First-principles data

CdHgS₂ [No. 160], (11-20) surface, 4.1 Å thick film
functional: PET-OMat-S (machine-learned potential)
specific surface energy: 0.20 J/m^2

InGaO₃ [No. 155], nitrogen-on-oxygen substitution (next to 2 Ga and 2 In), with 16.7% nitrogen
functional: rSCAN
net spin magnetic moment per cell: 1 μB
maximum atom-resolved spin moment: 0.554 μB

NaMo₃S₃ [No. 176]
functional: PBE
volume per atom: 19.9 Å3/atom

Sr₂HfZrO₆ [No. 87], (1 0 0) surface, 8.6 Å thick film
functional: MACE-MPA-0+D3(BJ) (machine-learned potential)
specific surface energy: 1.45 J/m^2

CoMnP₂, (010) surface slab, ≈10-Å-thick layer with the outermost P substituted by As, indices in the ordered crystal's lattice basis
functional: PBEsol
E_vac − EF: 4.69 eV

cuprostibite (dicopper antimonide), (1 0 0) surface, 5.9 Å thick film
functional: PBEsol
E_vac − EF: 4.62 eV

MoS2, neutral S-on-Mo antisite in a sheet, under +1.5% of biaxial strain in its plane, 36-atom cell, S-rich
functional: PBE
remark: doubtful: it includes the strain energy of another functional's geometry
defect formation energy: 3.69 eV

NbPS [No. 71]
functional: PBEsol
DOS near EF (about ±0.2 eV): 0.598 states/eV per atom

Cd₆TeSSe₄ [No. 8]
functional: MACE-MPA-0 (machine-learned potential)
bulk modulus: 40 GPa

WCr2P3 [P-6m2]
functional: PBE
DOS near EF (about ±0.2 eV): 0.550 states/eV per atom

pyrochlore yttrium zirconate, neutral missing yttrium atom, supercell of 44 atoms
functional: PBEsol
net spin magnetic moment per cell: 2.999 μB
maximum atom-resolved spin moment: 0.180 μB

CoNiSi₄ [No. 166], neutral interstitial nickel, supercell of 24 atoms
functional: PBE
remark: doubtful: the average over energy may be far from the value at the Fermi level itself, and can even change the other way
DOS near EF (about ±0.4 eV): 0.212 states/eV per atom